Computed values

Crystal  Space group  System  Functional  Remark  Result
Mo4GaS8  F-43m  -  vdW-DF  doubtful  density of states N(E) averaged over approximately EF ± 0.4 eV 0.370 states/eV per atom; spin polarization near the Fermi level -23.45 %
AlN  Fm-3m, No. 225  In_{Al}, 1 in 27  SevenNet-l3i5 (machine-learned potential)  -  energy of substitution 5.3 eV
Ru2SiZn  P4/mmm, No. 123  (110) slab, 4.1 Å film  WC  -  density of states N(E) averaged over approximately EF ± 0.2 eV 1.361 states/eV per atom
InGa2Al3N6  P3m1  Mg substituting for Al (site 1 of 3), 11.1% Mg  DFT-PBEsol  -  a-axis length 3.217 angstrom; lattice parameter c 15.59 angstrom; average of the 4 shortest interatomic distances from the doping site 2.078 angstrom; atomic volume change ΔΩ/Ω0 0.789 %